First-principles data

r²SCAN+rVV10 predicts that Mg2Sn(110) (Fm-3m) with a ZrTe(10-10) (P-6m2) overlayer has a shortest distance across the interface of 3.01 Å and a potential step due to the interface dipole of 0.564 eV.